Computed values

AbbA/BaC-stacked HfSSe over GaSe (Se, Hf and S planes from the bottom up), site letters run upward, cations lowercase and anions uppercase, layers constrained to equal in-plane lattice constants; LDA (remark: not checked against measurements); interlayer spacing between the facing atomic planes: 3.090 Å; electrostatic potential step (vacuum above minus below): 37.4 mV; interlayer shear mode of rigid layers: 11.4 cm-1; interlayer breathing mode of rigid layers: 28.0 cm-1
antiparallel bilayer of H-WTe2 on HfS2 in AbC AcA stacking, site letters run upward, cations lowercase and anions uppercase, layers constrained to equal in-plane lattice constants; LDA (remark: not checked against measurements; rough, as the gap is nearly or fully closed); interlayer spacing between the facing atomic planes: 3.006 Å; electrostatic potential step (vacuum above minus below): 490.3 mV; interlayer shear mode of rigid layers: 18.2 cm-1; interlayer breathing mode of rigid layers: 31.9 cm-1
bilayer of GaSe-type Ga2SeTe (Te-Ga-Ga-Se from the bottom) on SnSe2 in AbC AbbA stacking, site letters run upward, cations lowercase and anions uppercase, layers constrained to equal in-plane lattice constants; r2SCAN+rVV10 (remark: not checked against measurements; rough, as the gap is nearly or fully closed); interlayer spacing between the facing atomic planes: 3.318 Å; electrostatic potential step (vacuum above minus below): -165.7 mV; interlayer shear mode of rigid layers: 14.4 cm-1; interlayer breathing mode of rigid layers: 23.6 cm-1; electron transfer from the lower layer to the upper: -5.34 ×10¹² cm⁻²
an antiparallel bilayer of MgCl2 on SnS2 in AbC AcB stacking, sites lettered from the bottom, anions in capitals, strained to a common lattice; LDA (remark: not checked against measurements); interlayer spacing between the facing atomic planes: 2.976 Å; electrostatic potential step (vacuum above minus below): 124.1 mV; interlayer shear mode of rigid layers: 19.3 cm-1; interlayer breathing mode of rigid layers: 38.1 cm-1
antiparallel bilayer of H-WTe2 on SnS2 in AbC AcA stacking, site letters run upward, cations lowercase and anions uppercase, layers constrained to equal in-plane lattice constants; r2SCAN+rVV10 (remark: not checked against measurements; rough, as the gap is nearly or fully closed); interlayer spacing between the facing atomic planes: 3.260 Å; electrostatic potential step (vacuum above minus below): 197.8 mV; interlayer shear mode of rigid layers: 18.0 cm-1; interlayer breathing mode of rigid layers: 28.2 cm-1; electron transfer from the lower layer to the upper: -7.27 ×10¹² cm⁻²
a parallel bilayer of H-WTe2 on PtS2 in AbC AbA stacking, sites lettered from the bottom, anions in capitals, strained to a common lattice; rev-vdW-DF2 (remark: not checked against measurements; sensitive to the choice of valence shells); interlayer spacing between the facing atomic planes: 3.103 Å
SnSSe stacked AbC AcB on a SnSe$_2$ layer, its Se side down and S side up (Se-Sn-S), site letters run upward, cations lowercase and anions uppercase, layers constrained to equal in-plane lattice constants; LDA (remark: not checked against measurements); interlayer spacing between the facing atomic planes: 2.754 Å; electrostatic potential step (vacuum above minus below): -268.2 mV; interlayer shear mode of rigid layers: 22.1 cm-1; interlayer breathing mode of rigid layers: 32.4 cm-1
bilayer of BiTeCl (Te-Bi-Cl from the bottom) on BiTeCl (Cl-Bi-Te from the bottom) in AcB CaB stacking, sites labeled bottom to top, uppercase for anions and lowercase for cations; r2SCAN+rVV10 (remark: not checked against measurements); interlayer spacing between the facing atomic planes: 3.319 Å; electrostatic potential step (vacuum above minus below): -31.2 mV; interlayer shear mode of rigid layers: 13.1 cm-1; interlayer breathing mode of rigid layers: 23.1 cm-1; mean electrostatic potential at the upper layer's atoms minus the lower's: -34.7 mV; electron transfer from the lower layer to the upper: 1.20 ×10¹² cm⁻²
a bilayer of MoSiGeN4 (N-Si-N-Mo-N-Ge-N from the bottom) in AbBcBbA BcCaCcB stacking, sites lettered from the bottom, anions in capitals; optB86b-vdW (remark: not checked against measurements); interlayer spacing between the facing atomic planes: 2.946 Å; electrostatic potential step (vacuum above minus below): -950.8 mV; interlayer shear mode of rigid layers: 15.9 cm-1; interlayer breathing mode of rigid layers: 29.8 cm-1
vdW heterobilayer (top layer MgCl$_2$, bottom layer PtSe$_2$, 0° twist, AbC AbC stacking), site letters run upward, cations lowercase and anions uppercase, layers constrained to equal in-plane lattice constants; optB86b-vdW (remark: not checked against measurements; sensitive to the choice of valence shells); interlayer spacing between the facing atomic planes: 3.147 Å
α-In$_2$Se$_3$-type In$_2$S$_3$ bilayer with AcBbA BcCaB stacking and the fourfold-coordinated cations of both layers next to the interface, with -4% biaxial strain applied, stacking notation starts at the bottom, capitals mark anions; r2SCAN+rVV10 (remark: not checked against measurements; a layer's own planes slip at some shifts, so it may keep its form only by symmetry); interlayer spacing between the facing atomic planes: 3.088 Å; electrostatic potential step (vacuum above minus below): 2.4 mV; interlayer shear mode of rigid layers: 13.1 cm-1; interlayer breathing mode of rigid layers: 24.8 cm-1; mean electrostatic potential at the upper layer's atoms minus the lower's: 1.9 mV; electron transfer from the lower layer to the upper: 0.19 ×10¹² cm⁻²
ZrSSe stacked AbC AcB on a HfSe$_2$ layer, its S side down and Se side up (S-Zr-Se), site letters run upward, cations lowercase and anions uppercase, layers constrained to equal in-plane lattice constants; rev-vdW-DF2 (remark: not checked against measurements; sensitive to the choice of valence shells); interlayer spacing between the facing atomic planes: 3.054 Å
monolayer SnS2 on a polar monolayer of CuBiP2S6, √3×√3 on 1×1 cells, rotated by 30°, the polar layer strained to fit, the polar layer's dipole away from SnS2, which lies on its side without the Cu; optB86b-vdW (remark: not checked against measurements); interlayer spacing between the facing atomic planes: 3.040 Å; electrostatic potential step (vacuum above minus below): -0.371 V
two-layer GaSe in parallel orientation (lower layer AbbA, upper layer BccB), with -2% biaxial strain applied, stacking notation starts at the bottom, capitals mark anions; optB86b-vdW (remark: not checked against measurements; sensitive to the choice of valence shells); interlayer spacing between the facing atomic planes: 3.250 Å
bilayer of GaSe-type GaInSe2 (Se-Ga-In-Se from the bottom) in AbbA CaaC stacking, sites labeled bottom to top, uppercase for anions and lowercase for cations; r2SCAN+rVV10; interlayer spacing between the facing atomic planes: 3.225 Å; interlayer shear mode of rigid layers: 12.2 cm-1; interlayer breathing mode of rigid layers: 23.3 cm-1
bilayer of GaSe-type Ga2SeTe (Se-Ga-Ga-Te from the bottom) in AbbA BaaB stacking, sites labeled bottom to top, uppercase for anions and lowercase for cations; LDA (remark: not checked against measurements); interlayer spacing between the facing atomic planes: 3.231 Å; electrostatic potential step (vacuum above minus below): 594.6 mV; interlayer shear mode of rigid layers: 12.8 cm-1; interlayer breathing mode of rigid layers: 24.6 cm-1